DFT results

We ran harmonic transition-state theory on RPBE//rev-vdW-DF2 on the dissociation of adsorbed SiCl3N(CH3)2 into adsorbed N(CH3)2 and SiCl3 on the Si-terminated TaSi2(10-12) surface (remark: the reactant is unbound in this method, so this means little) and found that its log10 of the rate constant of the forward reaction in s⁻¹ at 200 °C is -4.8, its log10 of the rate constant of the forward reaction in s⁻¹ at 300 °C is -1.8 and its log10 of the rate constant of the forward reaction in s⁻¹ at 400 °C is 0.3.
When the reaction Si-H* + Ru(EtCp)(dmpd) → Si-Ru(dmpd)* + EtCpH (with further changes of bonds; Ru(EtCp)(dmpd) = (2,4-dimethylpentadienyl)(ethylcyclopentadienyl)ruthenium) on Si(100)-2×1:H, with a single H on every dimer atom (1.18 nm² cell, gas at 10 Pa) is calculated with transition-state theory on r²SCAN+rVV10 (remark: this method missed its lab check on sticking probabilities; a lower path may exist; crowded by its periodic images; the saddle covers only part of the step; with estimated vibrations), the log10 of the prefactor of the reaction from the adsorbed state in s⁻¹ at 250 °C is 13.2 and the log10[k(250 °C)/s⁻¹] for the adsorbed precursor state reacting is -2.2.
We ran r²SCAN with HSE06 band edges on interstitial Cl in ScAl7N8 (Cm) (an ordered alloy, in the growth that favours it most, with chemical potentials relative to the elements of -2.15 eV for Cl) (remark: a lower state may be missing; not converged with the cell's size; the host itself is unstable; the chemical potentials are unsure; an unsure finite-size correction; the guest may have taken a host atom's site; not checked against measurements) and found that its formation energy in the +3 charge state with the Fermi level at the valence band maximum is 2.53 eV.
We ran r2SCAN meta-GGA on a gallium monovacancy adjacent to a scandium atom occupying a gallium lattice site (VGa–ScGa) in alpha-GaN (net spin 2 μB at charge -1 and 1 μB at charge -2) (remark: from an extrapolated curve; such barriers missed their lab check, and real ones can be far lower) and found that its classical hole capture barrier at charge -2 from the configuration coordinate diagram is 0.81 eV.
When a surface Ti atom (bonded to 3 N; level with the surface's top heavy atom; one of 12 alike) of bare TiN(111), ending in Ti is calculated with RPBE ΔSCF on r²SCAN+rVV10 geometries (remark: its lab check passed, but had no case like this; its calibration, in a metal, may not carry over), the BE(Ti 2p3/2) relative to the Fermi edge with single-line experimental calibration is 453.94 eV.
When interstitial C at the asymmetric 52.2° grain boundary (3 -4 0)/(2 -11 10) (Σ75) in fcc Ir (site ranked 1 of 160 from the most stable by a learned potential, 0.9 solute atoms per nm²) is calculated with r2SCAN meta-GGA, the shortest C–Ir interatomic distance is 1.95 Å, the q_Bader(C solute) is -0.62 e and the Voronoi polyhedron volume of the C impurity is 10.5 Å3.
We ran r2SCAN meta-GGA on Sc-substituted polar orthorhombic HfO2 with Sc on 12.5% of cation sites and 3.12% of the O sites vacant to compensate it ((111) film at +2% biaxial strain, one quasi-random Hf28Sc4O62 cell) (remark: not checked against measurements) and found that its unit-cell dimension a is 5.261 Å, its b lattice parameter is 5.072 Å and its lattice constant c is 5.109 Å.
When the reaction O-H* + WCl5 → O-WCl4* + HCl at a full inhibitor layer of (dimethylamino)trimethylsilane (bound by SiMe3(NMe2) + H* → SiC3H9* + C2H7N; 2.8 per nm²) on a-SiO2 (4.1 OH/nm²) (1.45 nm² cell) is calculated with rev-vdW-DF2//r²SCAN+rVV10 (remark: not checked against measurements; one patch of a glass that a learned potential made; the slab has a lower form), the saddle-point energy relative to the isolated reactants is 1.84 eV, the activation barrier relative to the adsorbed state is 2.29 eV, the change in transition-state energy on inhibition, inhibited minus uninhibited, most favourable site on each surface is 2.20 eV, the ΔE_rxn (separated reactants → adsorbed products) is 1.29 eV and the energy of the separated products relative to the separated reactants is 0.57 eV.
We ran rev-vdW-DF2 on a single Ru adatom on monolayer WSe2 (unreacted with the surface) (remark: the same calculation in r2SCAN+rVV10 missed its lab check) and found that its energy gain on adsorption of an isolated atom, E(slab) + E(free atom) − E(adatom/slab) is 2.52 eV.
When atomically smooth, adsorbate-free Ir-terminated IrSi(101) with the MnP structure (cut with its top layer 0.21 Å above the next (Si) layer, primitive surface cell) is calculated with r2SCAN meta-GGA, the top-layer relaxation (negative inward) is -76.0 %.
We ran ωB97X-D3(BJ) on the gas-phase MoO2Br2···Si(OH)(OSiH3)3 prereaction complex leading to MoO(OSi(OSiH3)3)(OH)Br2 (singlet; second reactant: a molecular model of a lone silanol; surface modeled: silica) and found that its H–O separation for the bond that undergoes scission in the reaction is 0.96 Å, its Mayer bond order of the reaction's scissile H–O bond is 0.91, its distance between the Mo and O atoms that become bonded in the reaction is 2.43 Å, its MBO of the Mo–O bond that forms in the reaction is 0.20, its distance between the H and O atoms that become bonded in the reaction is 2.76 Å and its MBO of the H–O bond that forms in the reaction is 0.00.
We ran r²SCAN+rVV10 on clean α-Al2O3(0001) (1.37 nm² cell) and found that its highest occupied state of the slab relative to the vacuum level is -6.65 eV and its slab E_C relative to the vacuum level is -1.28 eV.
We ran LAK + Boltzmann transport with a constant mean free path on NbSiAs (P4/nmm) (r2SCAN structure) (remark: the same calculation in r2SCAN missed its lab check; the mean Hall coefficient's sign depends on the scattering that is assumed) and found that its ordinary Hall effect (OHE) coefficient in a weak a-axis magnetic field at 295 K (negative for electrons) is -7.72 ×10⁻¹⁰ m³/C, its low-field ordinary Hall coefficient R_H at 295 K for B ∥ c is 14.5 ×10⁻¹⁰ m³/C and its direction-averaged ordinary low-field Hall coefficient R_H at 295 K (negative for electrons) is -0.310 ×10⁻¹⁰ m³/C.
We ran PBEsol on rescaled r²SCAN geometries on a freestanding 0.61 nm (100) film of Al3Sc intermetallic (Pm-3m) (3 atomic layers, both faces Al-terminated, with 6 N atoms/nm² adsorbed in an ordered layer on the top face, 300 K, current along [011]) (remark: not checked against measurements) and found that its ballistic conductance per unit width for a Fermi level shift of -0.2 eV is 4.63 G₀/nm, its ballistic conductance per unit width for a Fermi level shift of -0.1 eV is 3.55 G₀/nm, its ballistic conductance per unit width for a Fermi level shift of +0.1 eV is 2.65 G₀/nm and its ballistic conductance per unit width for a Fermi level shift of +0.2 eV is 2.76 G₀/nm.
When a silicon atom occupying a tin lattice site (SiSn) in rutile SnO2 (in its lowest form at each charge) is calculated with HSEsol (remark: the supercell may bias an open shell's anisotropy; not checked against measurements), the lowest eigenvalue of the elastic dipole tensor in charge state +1, with the Fermi level at the VBM (positive for lattice expansion) is -22.0 eV, the median eigenvalue of P_ij for q = +1 and E_F = E_v (positive = lattice expansion) is -18.8 eV and the maximum eigenvalue of the elastic dipole tensor P_ij for q = +1 and E_F = E_VBM (positive = expansive) is -11.2 eV.
We ran r2SCAN meta-GGA on Ru in fcc Cu at the Σ = 11 symmetric tilt boundary, GB plane (332), rotation axis [1-10] (one solute atom per 1.20 nm²) (remark: only its sign was checked against measurements) and found that its Rice-Wang strengthening energy per solute atom (positive = strengthening, negative = embrittling), solute in its most stable site on either fracture surface is 0.10 eV and its change in work of separation per unit area (solute at its most stable site on either fracture surface) is 0.01 J/m^2.
When the reaction Al(CH2CHCH2)(CH3)2* → Al(CH3)2* + CH2CHCH2* on Al/Ni-terminated NiAl(110) is calculated with optB88-vdW//rev-vdW-DF2 (remark: this method puts whole depositions too far uphill), the ΔE of reaction with adsorbates at infinite separation is -0.15 eV.
When gaseous SiI3⁻ (singlet, anion of: triiodosilyl radical) is calculated with ωB97X-D3(BJ), the q_Hirshfeld(Si) is -0.07 e and the Hirshfeld charge per I atom is -0.31 e.
When the mean line of the regular O atoms inside the amorphous SiO2 in a stack of monoclinic ZrO2(001) on amorphous SiO2 is calculated with HSE06 ΔSCF (remark: one small model of the interface; includes this model's interface dipole), the core-level O 1s binding energy (from the valence band maximum of monoclinic ZrO2, calibrated to one measured line) is 529.24 eV.
When a surface Ru atom (bonded to 9 Ru, and to C of the adsorbate; level with the adsorbate-free surface's top heavy atom; one of 3 alike) beside reacted Hf(MeCp)2Me(OMe) (split into C13H17HfO (on Ru) and CH3 (on Ru)) on bare Ru(0001) (coverage 0.63 per nm²) is calculated with RPBE ΔSCF on r²SCAN+rVV10 geometries (remark: its lab check passed, but had no case like this; other products may be lower), the BE(Ru 3d5/2) relative to the Fermi edge with single-line experimental calibration is 279.71 eV and the ruthenium 3d5/2 core-electron binding energy shift (ΔCEBE) from the same level in the substrate is -0.29 eV.
When the breaking of the silicon-silicon bond in SiH2(SiH3)-SiH3 (a molecular model of silicon) by the HF2⁻ ion in water (3 further explicit waters, etchant at 1 mol/L, associative path) is calculated with ωB97M-V/SMD//B3LYP-D4 (remark: this method missed its lab check; rough, as its top isn't a saddle), the gas-phase electronic component of the free-energy barrier at 25 °C is 10.1 kJ mol⁻¹, the contribution of implicit solvation to the free energy of activation at 25 °C is 47.4 kJ mol⁻¹, the ΔZPE‡ at 25 °C is -0.7 kJ mol⁻¹, the thermal contribution to the activation enthalpy (excluding zero-point energy) at 25 °C is 2.4 kJ mol⁻¹ and the contribution of the entropy of activation to ΔG‡ at 25 °C (−TΔS‡) is 45.3 kJ mol⁻¹.
We ran PBEsol on rescaled r²SCAN geometries on a freestanding 1.05 nm (110) film of RuAl intermetallic (Pm-3m) (5 atomic layers, with 7.9 H atoms/nm² adsorbed in an ordered layer on the top face, 300 K, current along [001]) (remark: not checked against measurements; functionals differ widely on its moments) and found that its G_ball/W is 13.3 G₀/nm, its area-normalized ballistic conductance is 0.982 ×10¹⁵ S/m², its ballistic conductance per area normalized to the bulk value is 0.767, its σ/σ_bulk in the constant relaxation time approximation with τ = τ_bulk is 0.569 and its ballistic conductance normalised by that of the bare film for the same transport direction is 0.838.
We ran r²SCAN+rVV10 on Gd-substituted polar orthorhombic Hf0.5Zr0.5O2 with Gd on 6.25% of cation sites and 1.56% of the O sites vacant to compensate it ((001) film at +1% biaxial strain, one quasi-random Hf15Zr15Gd2O63 cell, uniform polarization reversal with the polar and spacer layers swapping roles) (remark: this method missed its lab check; real films switch at far lower fields) and found that its E_c,int from the path's maximum slope, forward direction is 14.5 MV/cm and its intrinsic E_c from the steepest slope of the path (backward) is 18.9 MV/cm.
When MoO2Cl2 adsorbed on a full inhibitor layer of acetic acid (bound by AcOH + NH2* → C2H3O2* + NH3; 4.3 per nm²) on amorphous Si3N4 with 4.3 NH2 and 4.3 NH per nm² (1.16 nm² cell) is calculated with transition-state theory on ωB97M-V//r²SCAN+rVV10 (remark: not checked against measurements; one patch of a glass that a learned potential made; the slab has a lower form; with estimated vibrations), the Arrhenius activation energy of molecular desorption at 400 °C is 1.08 eV, the log10 k_des (k_des in s⁻¹) for desorption of the intact molecule at 250 °C is 6.8, the log10 k_des (k_des in s⁻¹) for desorption of the intact molecule at 400 °C is 9.1 and the log10 k_des (k_des in s⁻¹) for desorption of the intact molecule at 550 °C is 10.6.